Computed values

With r2SCAN+U, we obtain for Na5Cu3Ti4O12 (space group C2/m) an electronic part of the relative permittivity (εel) of 4.76, a frequency of the softest optical mode at the Brillouin-zone center of 68 cm⁻¹, a highest optical phonon frequency for q → 0 including the nonanalytic term of 773 cm⁻¹, a frequency of the softest polar mode of 208 cm⁻¹ and a birefringence in the static limit of 1.94.
Calculations on monoclinic HfO2 (space group P21/c) with r2SCAN yield an electronic part of the relative permittivity (εel) of 4.54, a frequency of the softest optical mode at the Brillouin-zone center of 112 cm⁻¹, a highest optical phonon frequency for q → 0 including the nonanalytic term of 804 cm⁻¹ and a mean polar phonon frequency of 302 cm⁻¹. In the lab, HfO2 (phase not stated) shows an electronic permittivity of 4 (refractive index squared).
Calculations on Cs2Tl8Al10HfGe9O40 (space group P1) with HSE06 yield an electronic part of the relative permittivity (εel) of 2.98, a frequency of the softest optical mode at the Brillouin-zone center of 19 cm⁻¹ and a highest optical phonon frequency for q → 0 including the nonanalytic term of 1022 cm⁻¹.
Calculations on ScAlN2 (space group Pmc21) with r2SCAN yield an electronic part of the relative permittivity (εel) of 5.37, a frequency of the softest optical mode at the Brillouin-zone center of 153 cm⁻¹ and a highest optical phonon frequency for q → 0 including the nonanalytic term of 862 cm⁻¹.